When Pt4Si3Ge5 (P-43m) is calculated with LDA, the formation energy is -0.38 eV per atom.
When NbAsS (Immm) (on the lattice of NbPS) is calculated with HSE06, the computed band gap is 0.00 eV.